At the transition-state theory on RPBE with r2SCAN+rVV10's prefactor level, an adsorbed Al monomer on Ag(111) stretched biaxially by 3% (remark: not checked against measurements; the prefactor is assumed, and may be tenfold off) shows a rate per path of exchange with a surface atom (25 °C) of 4.7e+08 s⁻¹, a rate per path of exchange with a surface atom (100 °C) of 2.7e+09 s⁻¹, a rate per path of exchange with a surface atom (250 °C) of 2e+10 s⁻¹ and a rate per path of exchange with a surface atom (400 °C) of 6e+10 s⁻¹.